DFT results

At the AMSET (on r2SCAN's bands) level, Ag2GeO3 [P212121] shows a μ_e in the photodiode of 45.0 cm²/(V s) and a μ_p in the photodiode of 3.0 cm²/(V s).